DFT results

| Crystal | Space group | Method | Result |
|---|---|---|---|
| Ta2Pd9Cu | P4/mmm | r2SCAN | interband ε2 (3 eV) 23; interband ε2 (5 eV) 6.9 |
| Ho2Al | Pnma | r2SCAN | interband ε2 (3 eV) 13; interband ε2 (5 eV) 5.2 |
| MoPd3Pt3 | P63/m | r2SCAN | interband ε2 (3 eV) 20; interband ε2 (5 eV) 6.2 |
| V4Ru5Pd | P4/mmm | r2SCAN | interband ε2 (0.5 eV) 84; interband ε2 (0.75 eV) 64; interband ε2 (1 eV) 59; interband ε2 (1.25 eV) 49; interband ε2 (1.5 eV) 46; interband ε2 (2 eV) 42 |